compound	space group	method	energy above hull [meV/atom]	cohesive energy [eV/atom]	density [g/cm³]
CdC7H2O6·3H2O	P1	DFT (r2SCAN)	148	4.76	2.42